* Br-passivated 2×1 Si(100) surface with each dimer atom capped by a single Br, one impact of a neutral 35 eV Ar atom, incident along the normal, aimed at a point 0.1 Å from the highest Si atom, on a line that passes 0.77 Å from Br 2.1 Å above the top and 0.10 Å from Si at the top, slab at 0 K, depths below the host's highest atom, negative above it: r2SCAN molecular dynamics (remark: one trajectory, not a mean) kinetic energy of the slab (at 163.7 fs) 9.15 eV, kinetic energy of the slab (at 499.7 fs) 6.78 eV
* (21-33) twin boundary in WC-type TaN: r2SCAN (remark: a lower structure may exist) radius of the largest interstitial hole, to the nearest nucleus 2.14 Å
* O vacancy with added S near the amorphous Al₂O₃/amorphous InGaZnO₄ interface, 2.4 Å into the a-InGaZnO₄ from interface 1: HSE06 (remark: one site in one model; a nearby site is lower; a lower state of another sort isn't counted; a lower structure may be missing; includes a wider rearrangement of the stack; not checked against measurements) passivation reaction energy (negative if exothermic) exchanging atoms with orthorhombic S8 (Fermi level at mid-gap of amorphous InGaZnO4) -1.16 eV, passivation reaction energy (negative if exothermic) from H2S, releasing H2 (Fermi level at mid-gap of amorphous InGaZnO4) -0.74 eV
* an isolated pair of neutral As and I atoms, lowest electronic state found, spin-unrestricted: scalar-relativistic r2SCAN net number of unpaired spins (1.5 Å apart) 2, net number of unpaired spins (1.6 Å apart) 2, net number of unpaired spins (1.8 Å apart) 2, net number of unpaired spins (2 Å apart) 2, net number of unpaired spins (2.2 Å apart) 2, net number of unpaired spins (2.4 Å apart) 2
* bixbyite indium(III) oxide (Ia-3, no. 206), Nb_In, In site with C2 symmetry, charge state +2, free-carrier scattering neglected, defect concentration 1 × 10²⁰ cm⁻³: PBEsol (partly with r2SCAN force constants) + T-matrix and Boltzmann transport (remark: the same calculation in r2SCAN missed its lab check on dopants that give free carriers; the defect's scattering is probably a little low) lattice thermal conductivity at 200 K 19.1 W/(m K), lattice thermal conductivity at 400 K 8.63 W/(m K), lattice thermal conductivity at 600 K 5.83 W/(m K)
* Al-substituted rutile TiO₂ with interstitial lithium (16-f.u. supercell, 1 Al_Ti, 1 Li_i), most stable ordering identified (Cm), optimized at zero stress: HSE06 on r2SCAN+rVV10 geometries (remark: not checked against measurements; the rutile cell can't hold a distortion that may lower it) calculated band gap 3.50 eV
* P42/nmc tetragonal HfO₂ containing 6.25% aluminum and 6.25% niobium on the metal sites, on a (001) polar-phase template at 0% epitaxial strain, in its own energetically favored orientation, one Hf₂₈Al₂Nb₂O₆₄ quasirandom configuration: r2SCAN+rVV10 (remark: the tetragonal cell is distorted, and is tetragonal only on average) volume per cation site 33.04 Å³, mean in-plane stress (positive if tensile) -1.5 GPa
* α-cristobalite SiO₂(101) with 4.9 Si-CH₃ per nm² and adsorbed SiHCl₃, undissociated, 0.61 molecules/nm²: rev-vdW-DF2//r2SCAN+rVV10 (remark: not checked against measurements) adsorption energy (negative if bound) -0.30 eV
* wurtzite Al₀.₆₇Sc₀.₃₃N co-doped with Ca (4.17% of cation sites) and Ti (4.17% of cation sites), zero stress, one Al₂₈Sc₁₆Ti₂Ca₂N₄₈ special quasirandom structure (SQS), single-domain: r2SCAN+rVV10 (remark: this method missed its lab check) piezoelectric constant d33 27.4 pm/V, piezoelectric constant d31 -9.9 pm/V, piezoelectric constant d15 -2.6 pm/V, piezoelectric constant d33,f of a clamped film (along c) 13.55 pm/V
* polar orthorhombic (Pca21) HfO2 with Eu on 6.25% of the cation sites and compensating vacancies on 1.56% of the O sites, stress-free, one quasi-random Hf30Eu2O63 cell: r2SCAN+rVV10 (remark: not checked against measurements) lattice constant a 5.253 Å, lattice constant b 5.037 Å, lattice constant c 5.077 Å
* Si-terminated C49-TiSi₂(021) slab (cell edges a < c < b) with adsorbed CH₃CH₂CH₃: detailed balance with unit sticking on optB88-vdW//rev-vdW-DF2 (remark: the same calculation in rev-vdW-DF2 missed its lab check on binding energies) log10 of the desorption rate constant in s⁻¹ (200 °C) 11.6, log10 of the desorption rate constant in s⁻¹ (300 °C) 12.0, log10 of the desorption rate constant in s⁻¹ (400 °C) 12.3
* B2 nickel monoaluminide, Zn_Al: PBEsol (remark: not checked against measurements) change in formation energy at a hydrostatic volume change of -1.5% -8 meV, change in formation energy at a hydrostatic volume change of +1.5% 7 meV, change in formation energy at -2% biaxial strain in the (001) plane -23 meV, change in formation energy at +2% biaxial strain in the (001) plane -8 meV, change in formation energy at -1% strain under uniaxial stress along [100] -2 meV, change in formation energy at +1% strain under uniaxial stress along [100] 0 meV